| Formula | Space group | Theory | Result |
|---|---|---|---|
| Y2MoN2O2 | P-6m2 | PBEsol | density of states within about 0.2 eV of the Fermi level 0.290 states/eV per atom; largest spin moment on one atom 0.665 μB |
| Ni3Cu | R-3m | PBE | density of states within about 0.2 eV of the Fermi level 1.403 states/eV per atom; mean Fermi velocity 2.426 10⁵ m/s; spin polarisation near the Fermi level -72.36 %; largest spin moment on one atom 0.657 μB |